Simulation summary

VRh2Ir intermetallic (P4/mmm) | DFT-r2SCAN | electrical resistivity at 300 K: 10 micro-ohm cm
Ga3PSb2 (I-4m2) | PET-OMat-S (machine-learned potential) | lattice thermal conductivity (κ_xx + κ_yy + κ_zz)/3 at 300 K: 14.16 W/m-K | in-plane (⊥ c) lattice thermal conductivity at 300 K: 15.46 W/m-K | mean κ_lat of the monoisotopic crystal at T = 300 K: 14.42 W/m-K
GeAlSbSe (P3m1) | rev-vdW-DF2 | formation energy from the elements: -0.3 eV atom⁻¹
ZrAgAl (P-6m2), +1.5% uniaxial strain along [0001] | SOGGA | V/N: 18 Å³/atom
AgNi2Co3 intermetallic (P4/mmm) | DFT-HSE06 | V/N: 13 Å³/atom
TaNbMo8 intermetallic (Cmmm) | r2SCAN+SOC | density of states within about 0.2 eV of the Fermi energy: 0.447 states/eV per atom
InGaPSb (R3m) | DFT-PBEsol | mass density: 5.188 g cm⁻³ | mean nearest-neighbour distance: 2.526 angstrom | a-axis lattice constant: 4.229 angstrom | unit-cell parameter c: 41.83 angstrom | mean bond length between the P site and its 4 nearest neighbours: 2.522 angstrom
GaAl2P2Sb (I-4m2) | DFT-r2SCAN | a-axis lattice constant: 4.027 angstrom | unit-cell parameter c: 17.14 angstrom | mass density: 3.674 g cm⁻³ | mean nearest-neighbour distance: 2.436 angstrom | shortest Sb nearest-neighbour distance: 2.605 angstrom | maximum distance from Sb to its first-shell neighbors: 2.605 angstrom